HfTiGaC [P$\bar{3}$m1]
functional: r²SCAN
DOS(E$_{F}$) (with SOC): 0.29 per eV per atom

HfNi$_{4}$Ag [F$\bar{4}$3m]
functional: r²SCAN
DOS(E$_{F}$) (with SOC): 0.62 per eV per atom

Hf$_{2}$RhPt [Pmc2$_{1}$]
functional: r²SCAN
DOS(E$_{F}$) (with SOC): 0.75 per eV per atom
atomisation energy per atom including spin-orbit effects: 6.67 eV/atom

La$_{3}$NiAu [C2/m]
functional: r²SCAN
DOS(E$_{F}$) (with SOC): 0.76 per eV per atom

VCo5Ir6 [Immm]
functional: r²SCAN
DOS(E$_{F}$) (with SOC): 0.78 per eV per atom
atomisation energy per atom including spin-orbit effects: 5.60 eV/atom

ScTiPt$_{2}$ [Pmma]
functional: r²SCAN
DOS(E$_{F}$) (with SOC): 0.56 per eV per atom
atomisation energy per atom including spin-orbit effects: 5.84 eV/atom

Pd$_{4}$Au$_{4}$In [I4/mmm]
functional: r²SCAN
DOS(E$_{F}$) (with SOC): 0.35 per eV per atom

CdPtSbO$_{6}$ [P$\bar{3}$1c]
functional: r²SCAN
DOS(E$_{F}$) (with SOC): 0.59 per eV per atom

Rb$_{3}$NpV$_{2}$Se$_{6}$ [C2/m]
functional: r²SCAN+rVV10
DOS(E$_{F}$) (with SOC): 0.57 per eV per atom

Hf$_{2}$FeSb [P2$_{1}$/m]
functional: r²SCAN
DOS(E$_{F}$) (with SOC): 0.52 per eV per atom

Y$_{5}$PtSb$_{2}$ [Pnma]
functional: r²SCAN+rVV10
DOS(E$_{F}$) (with SOC): 0.49 per eV per atom

Ti$_{4}$SnSiC$_{2}$ [P$\bar{6}$m2]
functional: r²SCAN
DOS(E$_{F}$) (with SOC): 0.41 per eV per atom

WNi$_{5}$Ir$_{4}$ [P$\bar{1}$]
functional: r²SCAN
DOS(E$_{F}$) (with SOC): 1.00 per eV per atom
atomisation energy per atom including spin-orbit effects: 5.66 eV/atom

Pt [P63/mmc]
functional: r²SCAN
DOS(E$_{F}$) (with SOC): 1.65 per eV per atom
atomisation energy per atom including spin-orbit effects: 5.12 eV/atom
experimental value: Pt (Fm-3m): cohesive energy = 565.7 kJ/mol, or 5.863 eV per atom (enthalpy of atomisation)

Ce2Pt3ZnSi4 [P-4m2]
functional: r²SCAN
DOS(E$_{F}$) (with SOC): 0.57 per eV per atom

HfTi$_{2}$Ni$_{3}$PdAs$_{4}$ [Pm]
functional: r²SCAN
DOS(E$_{F}$) (with SOC): 0.15 per eV per atom

LaYRhIr [F$\bar{4}$3m]
functional: r²SCAN
DOS(E$_{F}$) (with SOC): 0.41 per eV per atom
atomisation energy per atom including spin-orbit effects: 5.62 eV/atom

La3Ni2RhSn3 [P-62m]
functional: r²SCAN
DOS(E$_{F}$) (with SOC): 0.38 per eV per atom

BaW$_{2}$P$_{2}$ [I4/mmm]
functional: r²SCAN
DOS(E$_{F}$) (with SOC): 0.38 per eV per atom

lanthanum diantimonide (LaSb$_{2}$) [P2$_{1}$/c]
functional: r²SCAN+rVV10
DOS(E$_{F}$) (with SOC): 0.03 per eV per atom

RbTl2Cu2F7 [I4/mmm]
functional: r²SCAN
DOS(E$_{F}$) (with SOC): 0.15 per eV per atom

Ta$_{2}$Cr$_{3}$Co [R$\bar{3}$m]
functional: r²SCAN
DOS(E$_{F}$) (with SOC): 0.75 per eV per atom
atomisation energy per atom including spin-orbit effects: 5.00 eV/atom

Sr$_{5}$PtAu [P2$_{1}$/m]
functional: r²SCAN
DOS(E$_{F}$) (with SOC): 0.72 per eV per atom

HfZrP [Pnma]
functional: r²SCAN
DOS(E$_{F}$) (with SOC): 0.60 per eV per atom
atomisation energy per atom including spin-orbit effects: 6.14 eV/atom